Simulation summary

| formula | symmetry | method | remark | total energy with respect to the Pm configuration with 22% unlike-atom pairs [meV atom⁻¹] |
|---|---|---|---|---|
| Ge4S2SeTe | Cm | LDA | doubtful: it includes the strain energy of another functional's geometry | 1.801 |
| Ge4SSe2Te | Cm | PBE+D2 | doubtful: it includes the strain energy of another functional's geometry | -0.235 |